Computed values

La$_5$Sn$_3$C (space group P6$_3$/mcm) / DFT-r2SCAN / V/N: 30.6 A^3/atom
Ba$_4$PdO$_6$ (space group R-3c) / DD-RSH-CAM with spin-orbit coupling / calculated E$_g$: 4.18 eV
LiGe$_3$SbTe$_5$ (space group R3m) / r2SCAN+rVV10 / modulus of rigidity: 21 GPa / Young's modulus: 53 GPa
LiSn$_4$Se$_5$(310) surface (space group I4/m) / r2SCAN+rVV10 / surface energy per unit area: 0.36 J m⁻²
Sc$_8$C$_3$OS$_4$ (space group R-3m) / r2SCAN+rVV10 / surface energy of the most stable facet and termination: 1.13 J m⁻² / electron work function for the energetically most favorable surface orientation and termination: 2.74 eV
Zr3TiO8 (space group I-42m), interstitial Fe / the study of a defect (r2SCAN, against HSE06's band edges) / defect formation energy E$_f$ (E$_F$ at midgap, most favorable chemical potentials): 0.99 eV / formation energy of the interstitial with the Fermi level at midgap, referenced to the pure element: 0.99 eV
InRuO$_4$(110) surface (space group I4$_1$md) / DFT-r2SCAN / surface energy per unit area: 1.19 J m⁻²
Sr2RhZn (space group R3m) / r2SCAN+rVV10 / modulus of rigidity: 11 GPa / Young's modulus: 28 GPa